Simulation summary

When gaseous Ru(allyl)I(CO)3⁺ (doublet, cation of: (allyl)tricarbonyliodoruthenium) is calculated with ωB97X-D3(BJ), the Hirshfeld charge on Ru is 0.31 e, the total Hirshfeld charge of the allyl fragment is 0.21 e, the Hirshfeld charge on I is 0.13 e, the lowest Hirshfeld charge on any carbonyl ligand is 0.11 e, the most positive Hirshfeld charge on a single CO ligand is 0.13 e and the unpaired spin population on ruthenium from Hirshfeld analysis is 0.31. When an Y_Zr + V_O complex at the (010)-plane 180° domain wall in Pca2₁ orthorhombic ZrO2 (with the tetragonal pattern kept and the polar layers in register, charge +1, defect at (0, 0, 0) and (0.25, -0.25, -0.25) of the non-polar parent's cell, 3-fold O site, one defect per 54 Å² of wall) is calculated with LDA on r2SCAN+rVV10 geometries (remark: not checked against measurements; uncorrected for its images' field, which can attract the wall; the defect changes its form as the wall passes), the abs(E_domain 1 − E_domain 2) of the defect is 0.011 eV. When Ti(CH3)I3 adsorbed on the Al-terminated Al3Ti(110) surface is calculated with optB88-vdW//rev-vdW-DF2 (remark: the same calculation in rev-vdW-DF2 missed its lab check), the formation energy ΔEf with respect to solid titanium and gaseous CH4, HI and H2 is -5.21 eV. We ran transition-state theory on rev-vdW-DF2//r2SCAN+rVV10 (no better than guessing on published processes) on the initial uptake of MoCl5 after the inhibitor ethanol (100 Pa; a layer with a one-molecule gap in each cell wherever it stays) on bare Mo(110) vs. amorphous Si3N4 (4.3 nm⁻² NH2, 4.3 nm⁻² NH) (precursor at 10 Pa) (remark: this method missed its lab check on sticking probabilities; first steps on ideal surfaces, not a film's selectivity; one patch of a glass that a learned potential made; the slab has a lower form; this approach missed its lab check on selectivity; uptake on Mo(110) is rough; uptake on Si3N4 is rough) and found that its log10 of the ratio of the uptake rate on Mo(110) to that on Si3N4 at 250 °C is 0.0 and its log10 of the ratio of the uptake rate on Mo(110) to that on Si3N4 at 400 °C is 0.5.